Simulation summary

When an ultrathin sheet of orthorhombic GeS in Pnma, no. 62 (number of layers: 4) is calculated with rev-vdW-DF2 (remark: doubtful), the CBM effective mass is 1.64 m0.